First-principles data

[HISS] rhombohedral ordered Mg0.2Zn0.8Se0.4Te0.6 [No. 160], constrained to the MgCd4Se2Te3 lattice: calculated bandgap = 1.3 eV
[PET-MAD-S 1.6 (machine-learned potential)] tetragonal ScRu2GeP [No. 107], constrained to the LaRu2GeP lattice: lowest zone-centre optic mode frequency (negative when imaginary) = 48.50 cm-1
[r2SCAN meta-GGA] tetragonal Fe3Pd2 [No. 139]: DOS within ~0.4 eV of EF = 0.634 states/eV per atom, spin polarization ratio near the Fermi energy = -61.51 %, ω_max(Γ) of the simulation cell = 286.5 cm-1, maximum site-projected spin moment = 3.164 μB
[GGA-PBEsol] AgGaBr4 [C2]: V/N = 32 Å^3/atom
[HISS+SOC] Ga5N2PAs2 [Cm]: CBM effective mass = 0.13 m_0
[HSE03] cubic ordered Mg0.5Cd0.5Sc [No. 225]: DOS within ~0.2 eV of EF = 0.787 states/eV per atom, Fermi velocity averaged over the Fermi surface = 3.156 10⁵ m/s
[r2SCAN meta-GGA] monoclinic ordered Ba0.5Sr1.5MgP2 [No. 8]: static dielectric constant ε0 = 14
[r2SCAN meta-GGA] monoclinic NaCl2 [No. 12]: V/N = 25 Å^3/atom
[HSE06 hybrid DFT] cubic Sr4Ga6O12Te [No. 217], constrained to the Sr4Al6O12Te lattice: calculated bandgap = 3.5 eV
[HISS+SOC] rock-salt HfC [Fm-3m], +3% biaxial strain in the (111) plane, other dimensions held (remark: without LO-TO splitting): top zone-centre optical mode = 363 cm-1
[PET-OMat-S (machine-learned potential)] monoclinic In3Ga4NAs6 [No. 8]: V/N = 24 Å^3/atom
[GGA-PBEsol] Sn2Pb3S3Se2 [R-3m]: V/N = 26 Å^3/atom
[r2SCAN meta-GGA] tetragonal Pt3Cd [No. 123]: V/N = 16 Å^3/atom
[EAM (force field)] tetragonal Mo5PtAl2 [No. 115]: single-crystal elastic constant C44 = 75.15 GPa, Poisson's ratio from the Hill-averaged bulk and shear moduli = 0.311, aggregate compressional wave velocity VP = 5.896 km/s, polycrystalline transverse sound velocity = 3.087 km/s, θD from elastic constants = 405.6 K
[GGA-PBEsol] orthorhombic ordered Mg0.5Zn0.5O [No. 59], biaxial ε∥ = +1%, (100) plane: lowest zone-centre optic mode frequency (negative when imaginary) = 128.2 cm-1, lattice thermal conductivity at 300 K, averaged over x, y and z = 10.10 W m⁻¹ K⁻¹, Tr(κL)/3 at 300 K with zero isotopic mass variance = 10.23 W m⁻¹ K⁻¹
[r2SCAN meta-GGA] monoclinic SrLuO4 [No. 8]: V/N = 14 Å^3/atom